First-principles data

Calculations on SiCl2 on an a-SiO2 surface with an OH density of 4.1 nm⁻² (undissociated, 0.69 molecules/nm²) with r2SCAN+rVV10 (remark: one small patch, and a learned potential made the glass; the surface is metastable, as it has a lower form; at best metastable, as a reacted form is lower in r2SCAN+rVV10) yield an adsorbate net charge from Bader analysis of 0.06 e and an E_vac(after adsorption) − E_vac(before adsorption) of 0.51 eV.

With r2SCAN, we obtain for an O atom (bonded to 1 In, 1 Ga and 1 Zn; 3.05 Å from the defect) at an O vacancy (charge 0; the missing O was bonded to 1 In, 2 Ga and 1 Zn; nearest metals Zn at 1.5 Å, Ga at 1.7 Å, Ga at 2.3 Å, In at 2.4 Å and Ga at 3.7 Å) in amorphous InGaZnO4 of low density (5.53 g/cm³) (remark: such values missed their lab check; a learned potential made the glass) a C_Q(¹⁷O) of 4.17 MHz and an electric field gradient asymmetry parameter of 0.40.

Calculations on outward S diffusion at RuAl(100) (Al-terminated) (1.4 × 10¹⁴ S atoms/cm², migration from the most favorable site 2.15–4.3 Å deep to the most favorable one no deeper than 2.15 Å) with rev-vdW-DF2 (remark: not checked against measurements; the saddle leads to a state with a displaced host atom) yield an overall activation energy (no ZPE) of 0.68 eV, a zero-point energy (ZPE) contribution to the activation barrier of -0.03 eV and a pre-exponential factor k0 of the rate coefficient at 300 °C of 8.8e+12 s⁻¹.

Calculations on an isolated pair of neutral C and Sb atoms (lowest electronic state found, the interaction energy over the bare nuclei's repulsion) with scalar-relativistic r2SCAN (remark: not checked against measurements) yield an interatomic screening function at 0.5 Å separation of 0.0751, an interatomic screening function at 0.6 Å separation of 0.0512, an interatomic screening function at 0.7 Å separation of 0.0352, an interatomic screening function at 0.8 Å separation of 0.0247, an interatomic screening function at 0.9 Å separation of 0.0177 and an interatomic screening function at 1 Å separation of 0.0125.

With r2SCAN, we obtain for an In atom (with a share of the trapped electrons; neighbours O at 2.08, 2.12, 2.19, 2.20 and 2.34 Å; nearest metal Ga at 3.07 Å; 2.19 Å from the defect) at an O vacancy holding one H (charge -1; as H on metal; the missing O was bonded to 3 In; nearest metals In at 1.5 Å, In at 2.2 Å, Ga at 2.5 Å, In at 2.7 Å and In at 3.5 Å) in amorphous phase of In-Ga-Zn-O with 3:1:2 cation stoichiometry (remark: not checked against measurements; a learned potential made the glass; it may ionize in a larger cell; metals trap two of the electrons, and in HSE06 such forms are almost never as stable as charge +1; includes a lasting rearrangement of the glass; without the cell's charged background, about 0.2 eV higher per unit of positive charge; with the core hole its sign may differ) an In 1s binding energy shift in the initial-state approximation, relative to the In mean in the pristine film of 0.27 eV and an initial-state contribution to the In 1s binding energy shift, referenced to the same atom with no defect present of 0.30 eV.

With PBEsol ΔSCF on r2SCAN+rVV10 geometries, we obtain for a C atom (in CO; bonded to O, and to 3 Ru of the surface; one of 2 alike) of reacted Cr(CO)6 (split into C4CrO4 (on Ru) and 2 × CO (on Ru)) on bare Ru(0001) (coverage 0.99 per nm²) (remark: its lab check passed, but had no case like this; other products may be lower) a C 1s core-level binding energy (CLBE, Fermi-level reference, aligned to one measured peak) of 285.18 eV.

With RPBE//r2SCAN+rVV10, we obtain for the reaction Si-H* + InMe3 → Si-InMe2* + CH4 (ligand exchange on a hydrogen-ended surface) on H-saturated Si(100)-(2×1) dimer surface, one H per dimer atom (surface cell area 1.18 nm²) (remark: not checked against measurements) an adsorption energy prior to reaction, negative for binding of 0.27 eV, a reaction energy from separated reactants to separated products of -0.88 eV, a reaction energy from separated reactants to adsorbed products, before desorption of -0.66 eV and an energy cost of desorbing the gaseous product from the surface of -0.21 eV.

Calculations on gaseous 2-C5F8 (name: octafluoro-2-pentyne) with ωB97X-D3(BJ) yield a zero-point energy EZP of 1.430 eV.

With HISS + transition-state theory with a kT/h prefactor, we obtain for an O dangling bond (backed by one Ge) near the interface of GeO2 on Ge(001) (5.0 Å into the amorphous GeO2 from interface 2, total charge 0, reaction: O-H + H′2 → O-H′ + HH′) (remark: one path at one site in one model; not checked against measurements) an order of magnitude, log10(k/s⁻¹), of the forward rate with zero-point vibrational energy correction at 125 °C of -25.3, an order of magnitude, log10(k/s⁻¹), of the forward rate with zero-point vibrational energy correction at 400 °C of -9.4, a log10 kr (s⁻¹, ZPE-corrected, T = 125 °C) of -25.3 and a log10 kr (s⁻¹, ZPE-corrected, T = 400 °C) of -9.4.

Calculations on polar orthorhombic (Pca21) Hf0.5Zr0.5O2 with Mg on 3.12% of the cation sites and compensating vacancies on 1.56% of the O sites (-1% biaxial strain relative to the polar phase's (001) plane, lowest-energy orientation for this phase, one Zr16Hf15MgO63 SQS cell) with r2SCAN+rVV10 (remark: not checked against measurements) yield a smallest of the three pseudocubic lattice parameters of 4.988 Å, a length of the middle pseudocubic axis of 5.107 Å and a longest pseudocubic lattice constant of 5.189 Å.

With r2SCAN+rVV10, we obtain for polar orthorhombic (space group No. 29) Hf0.5Zr0.5O2 co-substituted with Y (6.25% of cation sites) and Ti (3.12% of cation sites) plus compensating O-site vacancies (1.56% of O sites) (zero external stress, one special quasi-random Zr15Hf14Y2TiO63 cell, domain-wall-free switching with interchange of the spacer and polar layers) (remark: this method missed its lab check; real films switch at far lower fields) a forward-switching intrinsic Ec, from the steepest gradient of the energy–polarization path of 9.4 MV/cm and a backward-switching intrinsic Ec, from the steepest gradient of the energy–polarization path of 8.2 MV/cm.

With HSE06 on r2SCAN+rVV10 geometries, we obtain for layered hexagonal AlN co-doped with 4.17 cat% Ca and 4.17 cat% Ti, held flat (no applied stress, one SQS realization with cell contents Al44Ca2Ti2N48) (remark: not checked against measurements) an energy referenced to the wurtzite polymorph of 194.4 meV per formula unit.